one argon atom introduced into the amorphous Ta₃₆Si₁₄N₅₀ structure, strongest binding site per cell, averaged across cells / r2SCAN meta-GGA (remark: a most stable site has a host atom moved to another place, and a lower one may have been missed; a learned potential made the glass) / minimum Ar–host separation 2.61 angstrom / N_c of Ar 12